| compound | symmetry | case | method | remark | surface energy [J/m²] | expt. |
|---|---|---|---|---|---|---|
| K | Im-3m | (110) surface, 7.4 Å film | vdW-DF2 | - | 0.2 | K (Im-3m): mean surface energy 0.12 J/m² |
| LiAg2(0001) slab | No. 164 | 13.6 Å thick | PET-OMat-S (machine-learned potential) | - | 0.5 | - |
| SnSi3CGe3 | Cm | (010) surface, 5.8 Å film | DFT (PBE) | doubtful: it includes the strain energy of another functional's geometry | 0.9 | - |
| FeB-type YNi | Pnma | (010) surface, 8.2 Å film | DFT (PBEsol) | - | 1.4 | - |
| PtPdGeSi(100) slab | No. 31 | 7.2 Å thick | DFT (PBE) | doubtful: it includes the strain energy of another functional's geometry | 1.3 | - |
| CdPb | R-3m | (11-20) surface, 6.8 Å film | DFT (PBEsol) | - | 0.4 | - |
| TiVSi2(010) slab | No. 65 | 6.3 Å thick | DFT (PBE) | doubtful: it includes the strain energy of another functional's geometry | 1.3 | - |
| Nb3S4(0001) slab | No. 176 | 8.4 Å thick | DFT-LDA | doubtful: it includes the strain energy of another functional's geometry | 1.4 | - |
| PbSnSb2 | R3m | (11-20) surface, 8.3 Å film | DFT (PBEsol) | doubtful: it includes the strain energy of another functional's geometry | 0.3 | - |
| Ba2Sb | I4/mmm | (100) surface, 7.9 Å film | DFT-LDA | doubtful: it includes the strain energy of another functional's geometry | 0.7 | - |
| InGaAlAs3(010) slab | No. 44 | 4.2 Å thick | DFT-LDA | doubtful: it includes the strain energy of another functional's geometry | 0.7 | - |
| orthorhombic perovskite barium zirconium sulfide(001) slab | - | 6.9 Å thick | DFT (PBE) | doubtful: it includes the strain energy of another functional's geometry | 0.5 | - |
| t-hafnia(100) slab | - | 7.2 Å thick | DFT-LDA | doubtful: it includes the strain energy of another functional's geometry | 1.4 | - |
| BaSrF2I2(11-20) slab | No. 166 | 8.5 Å thick | DFT (PBEsol) | - | 0.1 | - |
| AgAl3 | R-3m | (010) surface, 7.2 Å film | DFT (PBEsol) | - | 1.1 | - |
| CdZnSSe(11-20) slab | No. 156 | 8.2 Å thick | Stillinger-Weber (force field) | - | 0.9 | - |
| Mg5Ge | R32 | (10-10) surface, 9.4 Å film | SevenNet-l3i5 (machine-learned potential) | - | 0.4 | - |
| HfTiGeSi3 | C2 | (100) surface, 8.6 Å film | DFT-LDA | - | 1.9 | - |
| CaCdS2O8(010) slab | No. 38 | 3.5 Å thick | DFT (PBEsol) | - | 0.3 | - |
| ThCr2Si2-type BaRu2As2(101) slab | No. 139 | 11.9 Å thick | DFT (PBE) | - | 1.2 | - |
| tantalum disilicide(001) slab | No. 139 | 4.1 Å thick | revPBE | doubtful: it includes the strain energy of another functional's geometry | 1.9 | - |
| HfPdBi(110) slab | No. 107 | 9.6 Å thick | r2SCAN+SOC | doubtful: it includes the strain energy of another functional's geometry | 1.0 | - |
| PdIn2(010) slab | No. 139 | 3.7 Å thick | MACE-MPA-0 (machine-learned potential) | - | 0.6 | - |
| MgCdZn2O4(010) slab | No. 8 | 6.8 Å thick | DFT (PBE) | - | 0.9 | - |